Computed values

When a (110) slab of Cu2PdSc8 [C2/m] (13.4 Å film) is calculated with SG4, the density of states within about 0.2 eV of the Fermi level is 1.313 states/eV per atom.

When a (100) slab of CdCs2GeTe4 [I-42m] (13.5 Å film) is calculated with r²SCAN+D3(BJ), the electron affinity is 3.96 eV.

We ran MACE-MPA-0 (machine-learned potential) on vanadium replacing Hg (site 2 of 4) in Hg8STe7 [Fmm2] (1 in 16) and found that its substitution energy is 0.72 eV.

When TlAuBr4 [C2/m] is calculated with r²SCAN+rVV10, the calculated band gap is 0.93 eV.